Computed values

formula  space group  theory  result
La₈As₃NSe₄  R3̄m  r2SCAN+rVV10  average Bader volume of La 23.0 Å³; average Bader volume of As 33.3 Å³; average Bader volume of N 20.8 Å³; average Bader volume of Se 33.5 Å³
HfZr₃C₂Se₂  P3m1  r²SCAN  main component V_zz of the EFG tensor at Hf 5.43 ×10²¹ V/m²; η of the EFG at Hf 0.00; absolute value of the nuclear quadrupole coupling constant of hafnium 443 MHz; position of the highest-frequency peak in the hafnium NQR spectrum 94.9 MHz
RbMn(SeO₄)₂  P1̄  r²SCAN  E_f -1.23 eV atom⁻¹
HfZr2InC  P4/mmm  r²SCAN  intraband plasma frequency 3.33 eV; Fermi-surface rms average of v_F 4.15 ×10⁵ m/s; figure of merit ρ_0λ 18.6 ×10⁻¹⁶ Ω m²; minimum plasma energy ħω_p 3.20 eV; ω_p,max 3.39 eV; product of bulk resistivity and mean free path (ρ_0λ) along the optimal axis 18.4 ×10⁻¹⁶ Ω m²
Li4PtCrO6  C2  r²SCAN  hole eff. mass (2° from a) 2.7 m_e; hole effective mass along the b axis 4.1 m_e; m_h* (2° from c*) 6.7 m_e
ScZr₂Cu  P4mm  r²SCAN  number of electrons in occupied 3d states per Sc atom 1.9; Sc 3d-band center vs. E_F (occupied states) -1.38 eV; number of electrons in occupied 4d states per Zr atom 3.2; Zr 4d-band center vs. E_F (occupied states) -1.41 eV; number of electrons in occupied 3d states per Cu atom 9.7; Cu 3d-band center vs. E_F (occupied states) -3.37 eV
Sc3CuSi3  C2/m  r²SCAN  absorption cross section per unit volume of a small sphere in water from 400 to 700 nm 14 μm²/μm³; absorption cross section per unit volume of a small sphere in water from 700 to 1350 nm 7.0 μm²/μm³
Fr₄OBr₂  I4/mmm  r2SCAN+rVV10  distance to the convex hull 77 meV atom⁻¹; density ρ 5.69 g/cm3; formation energy with SOC -1.572 eV atom⁻¹